We ran hybrid DFT (HSE06) on a CaIn2Ge2(11-20) slab [P-3m1, trigonal] (4.4 Å thin film) and found that its theoretical lowest direct band-gap energy E_dir is 0.740 eV.
We ran hybrid DFT (HSE06) on the (11-20) surface of KScSe2 [R-3m] (7.9 Å film) and found that its theoretical lowest direct band-gap energy E_dir is 2.803 eV.
When a Ba2MgP2(100) slab [Cmc2_1, orthorhombic] (6.6 Å thin film) is calculated with BEEF-vdW (remark: doubtful: the gap is so narrow that the bands may be crossed or inverted), the theoretical lowest direct band-gap energy E_dir is 0.201 eV.
When a CsTl2NbTe4(100) slab [I-42m, tetragonal] (12.3 Å thin film) is calculated with hybrid DFT (HSE06), the theoretical lowest direct band-gap energy E_dir is 1.786 eV.
We ran DFT (PBEsol) on the (11-20) surface of La2ZnPtO6 [R-3] (11.4 Å film) and found that its theoretical lowest direct band-gap energy E_dir is 0.682 eV.
We ran HSEsol on a MgBe2Se3(010) slab [Cc, monoclinic] (11.5 Å thin film) and found that its theoretical lowest direct band-gap energy E_dir is 3.722 eV.
We ran hybrid DFT (HSE06) on a BaSrCdAs2(010) slab [Cmc2_1, orthorhombic] (8.7 Å thin film) and found that its theoretical lowest direct band-gap energy E_dir is 1.203 eV.
When a NaCuC2(110) slab [P4/mmm, tetragonal] (10.5 Å thin film) is calculated with PBEsol+D3(BJ), the theoretical lowest direct band-gap energy E_dir is 1.390 eV.
When the (11-20) surface of Ba2SeTe [R-3m] (19.0 Å film) is calculated with hybrid DFT (HSE06), the theoretical lowest direct band-gap energy E_dir is 2.269 eV.
When bulk CdSe (sphalerite, F-43m) is measured, the band gap is 1.7 eV (300 K, direct). We ran DFT-LDA on a zinc-blende cadmium(II) selenide(110) slab (10.8 Å thin film) and found that its theoretical lowest direct band-gap energy E_dir is 1.040 eV.
We ran HSEsol on a (100) thin film of RbCaSb (about 11 Å thick, with strontium in place of the outermost calcium) and found that its theoretical lowest direct band-gap energy E_dir is 1.523 eV.
When a Na4TlI5(001) slab [Immm, orthorhombic] (11.5 Å thin film) is calculated with hybrid DFT (HSE06), the theoretical lowest direct band-gap energy E_dir is 3.686 eV.
When a two-dimensional (2D) nanosheet of Pt2SSe2Te [P2_1, monoclinic] (layer count 4) is calculated with HSE12+SOC, the theoretical lowest direct band-gap energy E_dir is 1.274 eV.
We ran DFT (PBEsol) on an InAlBSb3(010) slab [Cm, monoclinic] (4.2 Å thin film) and found that its theoretical lowest direct band-gap energy E_dir is 1.151 eV.
In experiments on SnS2 (CdI2 type (C6), P-3m1), the smallest direct gap is 2.88 eV (direct transition, optical absorption). When stannic sulfide [I-42d, tetragonal] is calculated with DFT (r2SCAN), the theoretical lowest direct band-gap energy E_dir is 2.369 eV.
We ran rVV10 on a two-dimensional (2D) nanosheet of LiZnCl3 [C2/m, monoclinic] (1L nanosheet) and found that its theoretical lowest direct band-gap energy E_dir is 4.425 eV.
We ran hybrid DFT (HSE06) on a CdHgS2(010) slab [Pmc2_1, orthorhombic] (14.3 Å thin film) and found that its theoretical lowest direct band-gap energy E_dir is 1.630 eV.
When a strontium nitride fluoride(001) slab [Fd-3m, cubic] (7.9 Å thin film) is calculated with hybrid DFT (HSE06), the theoretical lowest direct band-gap energy E_dir is 1.584 eV.
We ran HISS+SOC on a Tl4ZrTe4(110) slab [C2/m, monoclinic] (16.2 Å thin film) and found that its theoretical lowest direct band-gap energy E_dir is 1.318 eV.
When a Ca2ZnO3(100) slab [Cmc2_1, orthorhombic] (11.2 Å thin film) is calculated with r²SCAN+D3(BJ), the theoretical lowest direct band-gap energy E_dir is 2.519 eV.
We ran HISS+SOC on a LaAgOSe(100) slab [P4/nmm, tetragonal] (10.2 Å thin film) and found that its theoretical lowest direct band-gap energy E_dir is 1.895 eV.
We ran rev-vdW-DF2 on the (100) surface of RuPS [P21/c] (10.7 Å film) and found that its theoretical lowest direct band-gap energy E_dir is 0.595 eV.
We ran evGW0@PBEsol on hafnium(IV) sulfide [R-3m, rhombohedral] and found that its theoretical lowest direct band-gap energy E_dir is 3.234 eV.
We ran hybrid DFT (HSE06) on the (100) surface of Na2MgSnSe4 [I-4] (17.2 Å film) and found that its theoretical lowest direct band-gap energy E_dir is 2.627 eV.
We ran HSEsol on TiP2O6F2 [P-3, trigonal] and found that its theoretical lowest direct band-gap energy E_dir is 4.594 eV.
We ran HISS on the (010) surface of KAsF6 [C2/m] (3.8 Å film) and found that its theoretical lowest direct band-gap energy E_dir is 9.846 eV.
We ran r²SCAN+D3(BJ)-ATM on a ZnInNO(100) slab [Pca2_1, orthorhombic] (14.7 Å thin film) and found that its theoretical lowest direct band-gap energy E_dir is 0.657 eV.
We ran SCAN+rVV10 on a Ga5PAs3Sb(010) slab [Imm2, orthorhombic] (4.0 Å thin film) and found that its theoretical lowest direct band-gap energy E_dir is 1.104 eV.
When a Tl2HfSe3(010) slab [P2_1/m, monoclinic] (4.0 Å thin film) is calculated with DFT (PBEsol), the theoretical lowest direct band-gap energy E_dir is 1.816 eV.
We ran HISS on a K2NiF4-type calcium orthosilicate(001) slab [I4/mmm, tetragonal] (17.4 Å thin film) and found that its theoretical lowest direct band-gap energy E_dir is 5.225 eV.
When an In3GaN2As2(010) slab [Cm, monoclinic] (9.6 Å thin film) is calculated with EV93, the theoretical lowest direct band-gap energy E_dir is 0.634 eV.
We ran hybrid DFT (HSE06) on an In2Al2N3P(11-20) slab [P3m1, trigonal] (8.5 Å thin film) and found that its theoretical lowest direct band-gap energy E_dir is 0.991 eV.